DFT results

chalcopyrite GaAgSe2 (I-42d)
functional: DFT (LDA)
remark: doubtful: it includes the strain energy of another functional's geometry
formation energy: -0.39 eV atom⁻¹
experiment: formation enthalpy = -239.4 kJ/mol (298 K, EMF)

ZnGaInO4 (R3m), Al(Zn), 1 in every 7 substituted
functional: DFT (LDA)
remark: doubtful: it includes the strain energy of another functional's geometry
substitution energy: -3.30 eV

wurtzite-derived MgGeN2, (100) facet, slab thickness = 8.2 Å
functional: AM05
remark: doubtful: it includes the strain energy of another functional's geometry
surface energy σ: 1.74 J/m²

TiTaAgAl3 (Amm2), (010) surface, 4.0 Å film
functional: DFT-PBE
surface energy σ: 1.72 J/m²

zinc-blende GaP (F-43m), (110) surface, 9.7 Å film
functional: DFT-PBEsol
surface energy σ: 0.87 J/m²
experiment: surface energy = 0.94 J/m² ((110) face, fracture energy, fracture experiments)

Ta2MoWSe8 (Imm2)
functional: DFT-PBEsol
density of electronic states g(E) within roughly 0.4 eV on either side of the Fermi level: 0.362 states/eV per atom

MnPtSe2S2, sheet
functional: MACE-MPA-0 (machine-learned potential)
formation energy: -0.41 eV atom⁻¹

wurtzite AlP (P63mc), (11-20) facet, slab thickness = 17.4 Å
functional: DFT-PBEsol
valence band maximum below the vacuum level: 5.69 eV

ordered SrSe0.25S0.75 (Pm-3m)
functional: PET-OMat-S+D3(BJ) (machine-learned potential)
transverse wave speed cT in a polycrystalline solid: 2.901 km s⁻¹
Debye temperature (elastic): 316.3 K

hexagonal Na3Sb
functional: HSE06@PBE
theoretical maximum gap around the Fermi energy: 1.018 eV
theoretical HOMO-LUMO energy gap ΔEHL: 1.018 eV
experiment: band gap = 1.1 eV (α)

GaLaSe3 (R3c)
functional: SevenNet-0 (machine-learned potential)
average volume per atom: 31.4 A^3/atom

VGe3 (Pm-3n)
functional: DFT-PBEsol
density of electronic states g(E) within roughly 0.4 eV on either side of the Fermi level: 0.640 states/eV per atom
spin polarisation in the vicinity of the Fermi level: -18.83 %
maximum atom-resolved spin moment: 1.357 Bohr magnetons

rhombohedral perovskite NbKO3, Ir(Nb), 1 in every 9 substituted
functional: DFT-r2SCAN
substitution energy: 8.39 eV

Ti2Pb4Sb2O13 (Imm2), V(Sb)^×, 42-atom simulation cell, with respect to the elemental phases
functional: DFT-PBE
remark: doubtful
defect formation enthalpy ΔHf: 10.18 eV

Hf5ZrN6 (P2/m), neutral Hf vacancy (site 3 of 3), 24-atom cell
functional: DFT (LDA)
density of electronic states g(E) within roughly 0.4 eV on either side of the Fermi level: 0.245 states/eV per atom

ordered AgTaS1.5Te1.5 (Amm2), Pb(Ag), 1 in every 6 substituted
functional: DFT-r2SCAN
density of electronic states g(E) within roughly 0.4 eV on either side of the Fermi level: 0.197 states/eV per atom